Simulation summary

1. kesterite-type CZGeS: derived from HSE06, and from the study of doping limits (r2SCAN, against HSE06's band edges) energy span from the hole-doping limit to the electron-doping limit 0.79 eV
2. alpha-MnMoO4-type chromium(III) vanadate in C2/m: HSE06 magnetic moment per atom 0.00 μB per atom